Task: estimate the r²SCAN result for tetragonal Ag2HgO4 (space group #88).
Answer: electron effective mass in the ab plane 2.2 m_0 and electron m* (∥ c) 4.6 m_0

Q: What does r²SCAN give for orthorhombic Ca6Ga5Al (space group #65)?
A: The real part of the relative permittivity at 633 nm is -12 and the Im(ε) at 633 nm is 14.